Calculated properties

According to r2SCAN, the (010) surface of Al3AgSc in Cmmm has a surface energy per unit area of 0.99 J/m2.

At the r²SCAN+rVV10 level, the (111) surface of MgCu2-type Os2Pr shows a surface energy per unit area of 1.83 J/m2.

According to r2SCAN, Zr2TaWC4 in P63/mmc has a rigidity modulus of 199 GPa and a Young modulus of 488 GPa.

At the r²SCAN+rVV10 level, the (01-13) surface of KLa2SbTe2 in P-3m1 shows a surface energy per unit area of 0.50 J/m2.

According to r2SCAN, W3K4O10 in I4/mmm has a bulk modulus B0 of 134 GPa.

At the TASK level, SrNd2Ga2O7 in P21/c (remark: 4f levels left out) shows a calculated smallest vertical gap minus fundamental gap at the TASK level of 0.00 eV.

According to r2SCAN, MgAcSrAsO6 in P4_2/mmc has a heat of formation of -2.82 eV atom⁻¹.

According to DD-r²SCANH with spin-orbit coupling, SnThCsP3 in Cmcm has a calculated energy gap of 1.40 eV.

According to r²SCAN+rVV10, LiInSe2 in I41/amd has a mean atomic volume of 21.6 Å3/atom.

According to r²SCAN+rVV10, against HSE06's band edges, a Sb-on-Te substitution in TaTeCl3 in P2/c has a position of the defect's donor level below E_CBM of 1.58 eV, an acceptor charge transition level referenced to the VBM of 1.07 eV and a deepest defect energy level (above the VBM or below the CBM, whichever is closer) of 0.73 eV.

At the r2SCAN level, the (051) surface of Sn2InCuPt3Hf3 in Imm2 shows a surface energy per unit area of 1.74 J/m2.

At the r²SCAN+U level, the (100) surface of Cu3Pt2Ta2O12 in Pn-3 (remark: may be polar) shows a surface energy per unit area of 1.53 J/m2.

According to LDA, CdRhMg in Cmcm has a calculated energy gap of 0.00 eV.

At the r2SCAN level, the (101) surface of ZnPt2 in Pmma shows a surface energy per unit area of 1.60 J/m2.

At the HSE06 level, SiS2O8 in P2_1/c (carriers: electrons) shows a smallest principal electron effective mass (HSE06) of 0.48 m0, an effective mass m* of electrons along the axis of largest mass from the HSE06 hybrid functional of 0.95 m0, an assured HSE06 electron DOS effective mass of 0.60 m0, an n-type Fermi surface complexity factor Nv*K* from HSE06 of 1, an assured Nv*K* for electrons (HSE06) of 1 and a min[E_CB2(k) − E_CB1(k)] for k near the CBM (HSE06) of 1.45 eV.

At the r²SCAN+rVV10 level, Sn3GeS8 in R-3m shows a rigidity modulus of 23 GPa and a Young modulus of 56 GPa.